Simulation summary

## O-vacancy defect near the HfO2(100) (orthorhombic)/SiO2 (amorphous) interface, interface 1, 0.7 Å deep in orthorhombic HfO2, Hf coordination 2
HSE06 hybrid DFT results
remark: one site in one model; a lower state of another sort isn't counted; this method missed its lab check
effective correlation energy U (charge +1): 0.46 eV

## hexagonal gallium nitride, manganese substituting for gallium next to beryllium at an interstitial site, charge +1, spin 5/2, about Cs symmetry, nucleus: Mn with 4 N at 1.97 to 2.18 Å and 1 Be at 2.28 Å, part of the defect and with the most spin
DD-PBE0 on HSE06 geometries results
net spin on the atom (in its Voronoi cell): 4.474 electrons

## zincblende gallium arsenide [F-43m], magnesium substituting for gallium next to nitrogen substituting for arsenic, charge -1, C3v symmetry, local vibrational mode: the highest of 3, 2-fold degenerate
r2SCAN meta-GGA results
share of the mode's kinetic energy (on the defect's N): 0.94

## h-boron nitride [P63/mmc], magnesium substituting for boron next to hydrogen at an interstitial site, at the measured lattice, charge -1, spin 1/2, about Cs symmetry, nucleus: N with 3 B at 1.43 to 1.48 Å, 1.48 Å from the atom with the most spin, mean of 2 alike
r2SCAN on HSE06 geometries results
remark: this charge is never the stable one
quadrupole coupling eQVzz/h of ¹⁴N: -0.49 MHz
net spin on the atom (in its Voronoi cell): 0.043 electrons

## Pb-substituted InP (F-43m, 1.56% Pb occupancy on the In site, 3.1×10²⁰ cm⁻³), ordered doping with neutral centers, lattice parameters constrained to undoped r2SCAN+rVV10 values, excluding spin-orbit coupling
TASK on r2SCAN geometries results
remark: not checked against measurements
band velocity relative to the undoped band's (corrected for the array's band folding, conduction band, at the level that one electron per dopant would reach): 0.99
spectral weight kept by the unfolded band (conduction band, at the level that one electron per dopant would reach): 91 %
share of the band on Pb (conduction band, at the level that one electron per dopant would reach): 0.3 %
share of the band on the replaced atom before doping (conduction band, at the level that one electron per dopant would reach): 0.8 %

## pristine p(2×2)-reconstructed Si(100) with buckled dimers, Mo atom (bonded to 2 O and 2 Cl) of intact adsorbed MoO2Cl2, adsorbed at an areal density of 0.85/nm²
r2SCAN on r2SCAN+rVV10 geometries results
remark: at best metastable, as a reacted form is lower
Bader charge of Mo (ground state): 1.96 e
local spin moment of Mo (ground state): 1.60 μB

## amorphous In-Ga oxide (In:Ga = 1:1), O atom (neighbours Ga at 1.88 Å (which has 4 O), In at 2.08 Å (4 O), In at 2.13 Å (4 O); 2.35 Å from the defect) at an O vacancy (charge 0; the missing O was bonded to 3 In and 1 Ga; nearest metals In at 1.6 Å, In at 2.0 Å, Ga at 2.4 Å, In at 2.4 Å and In at 3.7 Å)
r2SCAN with a full core hole results
remark: such values missed their lab check; a learned potential made the glass
shift of the onset of the O K-edge absorption (relative to the same atom without the defect): -0.16 eV
shift of the centroid of the O K-edge absorption (relative to the same atom without the defect): -0.21 eV

## otherwise H-saturated Si(001)(2×1) containing rebonded SB steps, reaction Cl* + H* → HCl(g) (recombinative desorption) at the two atoms of the upper terrace's last dimer (Si-Cl and Ge-H), 4.73 nm² slab cell
r2SCAN+rVV10 results
zero-point correction to the reaction energy (to the separated products): -0.07 eV

## polar orthorhombic (Pca21) ZrO2 with Ca on 6.25% of the cation sites and compensating vacancies on 3.12% of the O sites, (001) film at +2% biaxial strain, one quasi-random Zr30Ca2O62 cell, uniform polarization reversal with oxygen crossing the cation planes, through Pbcm
r2SCAN+rVV10 results
remark: this method missed its lab check; the polar phase is strongly distorted; real films switch at far lower fields
intrinsic coercive field from the path's steepest slope (forward): 15.0 MV/cm
intrinsic coercive field from the path's steepest slope (backward): 16.9 MV/cm

## the reaction AlI2* + NiCl2* → AlClI2* + NiCl* on Al-terminated NiAl(100)
harmonic transition-state theory on optB88-vdW//rev-vdW-DF2 results
remark: the same calculation in rev-vdW-DF2 missed its lab check on barriers; a lower minimum than the products' lies just after the saddle
log10 of the backward rate constant in s⁻¹ (300 °C, per site at unit coverages): 8.3

## hydroxylated anatase TiO2(001) slab with 4.7 terminally bound OH per nm² of surface, surface O atom (bonded to 2 Ti, and to Hf of the adsorbate; 1.4 Å below the adsorbate-free surface's top heavy atom) beside intact adsorbed Hf(OMe)4, adsorbed at an areal density of 0.78/nm²
r2SCAN on r2SCAN+rVV10 geometries results
remark: the real surface's full reconstruction is left out
Bader charge of O (ground state): -1.18 e
Bader charge of O (with the core hole, counting its charge): -0.76 e

## LaCl3(10-10), reaction La* + 3 Cl* + 3 CH3SH(g) → La vacancy + La(SCH3)3(g) + 3 HCl(g) at a top La atom (originally bonded to 8 Cl), lateral cell area of 1.96 nm²
r2SCAN+rVV10 results
remark: this method missed its lab check on which materials etch
overall reaction energy per atom removed: 7.46 eV

## I_S-doped wurtzite CdS (P63mc, 6.25% of S sites, 1.2×10²¹ cm⁻³), neutral dopants in a periodic supercell, lattice constants fixed at the undoped r2SCAN+rVV10 values, without SOC
TASK on r2SCAN geometries results
remark: not checked against measurements
shift of the valence band edge on doping (aligned at the host's cores): -0.025 eV
spectral weight kept by the valence band edge: 92 %
share of the valence band edge on I: 1.4 %
shift of the conduction band edge on doping (aligned at the host's cores): -0.162 eV
spectral weight kept by the conduction band edge: 93 %
share of the conduction band edge on I: 1.0 %

## β-Si3N4(0001) functionalized with 6.0 NH2 and 6.0 NH per square nanometer, reaction N-Ta(NH2)2(NMe2)2* + NH3 → N-Ta(NH2)3(NMe2)* + HNMe2 (co-reactant's ligand exchange; following N-H* + Ta(NMe2)5 → N-Ta(NMe2)4* + HNMe2 and then N-Ta(NMe2)4* + NH3 → N-Ta(NH2)(NMe2)3* + HNMe2 and then N-Ta(NH2)(NMe2)3* + NH3 → N-Ta(NH2)2(NMe2)2* + HNMe2; the grafted Ta is bonded to one NH of the surface), periodic cell with a 1.50 nm² cross section
HSE06-D3(BJ)//r2SCAN+rVV10 results
remark: not checked against measurements
adsorption energy before reaction (negative if bound): -0.44 eV
reaction energy (from the separated reactants to the separated products): 0.03 eV
reaction energy (from the separated reactants to the adsorbed products, before desorption): 0.19 eV

## α-Al2O3 [R-3c], C on O's site next to Zn on Al's site, charge -1, spin 1, about C1 symmetry
r2SCAN on HSE06 geometries results
net spin on all the Al atoms: 0.12 electrons
net spin on all the C atoms: 1.40 electrons
net spin on all the O atoms: 0.39 electrons
net spin on all the Zn atoms: 0.09 electrons

## amorphous Ga-Zn-O with Ga:Zn = 5:1, O atom (bonded to 3 Ga; 3.80 Å from the defect) at an O vacancy with one H 3.9 Å away (charge -1; as H on metal; the missing O was bonded to 2 Ga and 2 Zn; the metals nearest to the vacant site are Ga at 1.4 Å, Ga at 1.7 Å, Ga at 2.1 Å, Ga at 3.0 Å and Ga at 3.6 Å)
HSE06 on r2SCAN geometries results
remark: such values missed their lab check; a learned potential made the glass; metals trap two of the electrons
quadrupole coupling C_Q of ¹⁷O: 6.07 MHz

## Zn replacing Al near the interface of an amorphous Al2O3 layer on amorphous InGaZn4O7, 5.1 Å into the amorphous Al2O3 from interface 2, at a site bonded to 5 O, Fermi level at the VBM of amorphous InGaZn4O7, against hcp Zn and fcc Al
HISS results
remark: one site in one model; includes a wider rearrangement of the stack; not converged with the cell's size; a hybrid's energy for a metal is a doubtful reference; not checked against measurements
formation energy (charge +1): 3.43 eV

## lone W adatom on the Sb-alloyed Cu(111) surface, with Sb in 25% of top-layer sites
transition-state theory on RPBE with r2SCAN+rVV10's prefactor results
remark: not checked against measurements; the adatom is metastable, as it's lower once it enters or rearranges the surface; functionals disagree on its spin; the added element's arrangement is assumed; the prefactor is assumed, and may be tenfold off
rate per path of exchange with a surface atom (25 °C): 2.7 s⁻¹
rate per path of exchange with a surface atom (100 °C): 760 s⁻¹
rate per path of exchange with a surface atom (250 °C): 460000 s⁻¹
rate per path of exchange with a surface atom (400 °C): 1.6e+07 s⁻¹

## bare InP(110), reaction AsH3(g) → AsH2* + H* (dissociative adsorption; AsH2 goes to the In atom and H to the P atom) at two top atoms that face each other across a trough (bare In and bare P), periodic cell with a 1.47 nm² cross section
rev-vdW-DF2//r2SCAN+rVV10 results
remark: not checked against measurements
adsorption energy before reaction (negative if bound): -0.53 eV
reaction energy (from the separated reactants to the product): -0.66 eV

## Al-segregated Rh(111)/Ti(0001) coincidence interface, substituting on the most compressed Rh site, solute coverage 1 atom/1.00 nm², coincidence of 16:13 surface cells, twist angle 13.9°, in-plane strain in Ti of 1.6% and 1.6%
r2SCAN meta-GGA results
remark: not checked against measurements; an idealized interface, with no sites tried inside the Ti
segregation energy from a substitutional site in bulk Rh (negative if bound): 0.11 eV

## orthorhombic rhodium silicide [Pnma], copper substituting for silicon, Δμi ≤ 0 and vacancy E_f ≥ 0 as the only bounds on the rich limits, no limits from other compounds
RPBE on r2SCAN geometries results
remark: not checked against measurements
solution energy (Rh-rich, Cu from bulk Cu): 0.75 eV
solution energy (Si-rich, Cu from bulk Cu): 2.33 eV

## Ru2Al3 [I4/mmm], Hf on Al's site, the lowest of the inequivalent sites
r2SCAN meta-GGA results
remark: not checked against measurements
solution energy (against bulk Hf and bulk Al): -0.34 eV

## hydroxylated α-cristobalite SiO2(101) (single silanols, 4.9 OH/nm²), band of the Hf-O stretch of OH bonded to Hf (mixed with the Ti-O stretch of O bonded to C, Hf and Ti; Hf-O stretch of O bonded to Hf and Ti; 2 modes per cell) at the reacting site after the step Hf-O-H* + Ti(OMe)4 → Hf-O-Ti(OMe)3* + MeOH (earlier: HfCl4 binds at O-H and loses Cl as HCl, then H2O replaces the grafted group's Cl with OH, releasing HCl (three times)), lateral cell size 1.6 nm²
DFT (PBEsol) results
remark: not checked against measurements; the product may have lower forms; less sure, as it couples to atoms that were held; rough, from few k-points
infrared intensity (per cell, summed over both in-plane directions): 230 km/mol

## amorphous In-Ga-O with In:Ga = 1:2, H atom (neighbours Ga at 1.72 Å (which has 4 O), In at 1.93 Å (5 O); nearest O at 2.49 and 2.56 Å) at interstitial H (charge -1; as H on metal; nearest metals Ga at 1.7 Å, In at 1.9 Å, Ga at 3.0 Å, Ga at 3.3 Å and In at 3.3 Å)
r2SCAN meta-GGA results
remark: such values missed their lab check, which had only other elements; a learned potential made the glass; usually not the lowest form at this charge
quadrupole coupling C_Q of ²H: 0.063 MHz
field-gradient asymmetry η: 0.22